r2SCAN+SOC gives SrZnBiH (space group P3m1, trigonal) an atomic volume of 22.5 Å³/atom.

r2SCAN+D3(BJ) predicts that CsBC (space group P6_3/mmc, hexagonal) has an atomic volume of 15.0 Å³/atom.